PET-MAD-S 1.6 (machine-learned potential) predicts that ordered Al₁.₂₅Ga₀.₇₅NP (No. 1) has a longitudinal speed of sound in a polycrystal of 7.824 km/s, a transverse speed of sound in a polycrystal of 4.511 km/s and an elastic Debye temperature of 604.4 K.

DFT-HSE06 gives In₃Mg₂Ca₃ (No. 71) (remark: doubtful: it includes the strain energy of another functional's geometry) a formation energy of -0.3 eV per atom.

DFT-HSE06 predicts that ordered BeGe₀.₅Si₀.₅P₂ (No. 82) has a calculated band gap of 1.6 eV.

DFT-HSE06 gives BiCoTlCl₆(112̄0) surface (No. 149) (d_slab = 10.0 Å) a calculated band gap of 3.7 eV.